Calculated properties

| compound | space group | theory | result |
|---|---|---|---|
| tetragonal CoPY | I41md, no. 109 | r2SCAN | plasma frequency 3.11 eV; rms Fermi velocity 2.94 ×10⁵ m/s; resistivity times mean free path 17.0 ×10⁻¹⁶ Ω m²; lowest plasma frequency 2.94 eV; highest plasma frequency 3.20 eV; resistivity times mean free path along best axis 15.3 ×10⁻¹⁶ Ω m² |
| tetragonal Au5MgZn4 | P4/mmm, no. 123 | r2SCAN | formation energy -0.30 eV/atom |